Calculated properties

MgBr₂·2H₂O (space group C2/m) by r²SCAN with spin–orbit coupling => VB spin splitting 0.00 meV, valence-band spin-splitting coefficient α 0.00 eV Å, spin-orbit-induced spin splitting in the conduction band 0.00 meV, conduction-band spin-splitting coefficient α 0.00 eV Å
KTl₂AlF₆ (space group Fm3̄m) by r²SCAN with spin–orbit coupling => VB spin splitting 0.00 meV, valence-band spin-splitting coefficient α 0.00 eV Å, spin-orbit-induced spin splitting in the conduction band 0.00 meV, conduction-band spin-splitting coefficient α 0.00 eV Å
GeO2N (space group P2/m) by r²SCAN with spin–orbit coupling => VB spin splitting 0.00 meV, valence-band spin-splitting coefficient α 0.00 eV Å, spin-orbit-induced spin splitting in the conduction band 0.00 meV, conduction-band spin-splitting coefficient α 0.00 eV Å
Ga₂Se₃ (space group I4₁md) by r²SCAN with spin–orbit coupling => VB spin splitting 0.00 meV, spin-orbit-induced spin splitting in the conduction band 0.00 meV, conduction-band spin-splitting coefficient α 0.06 eV Å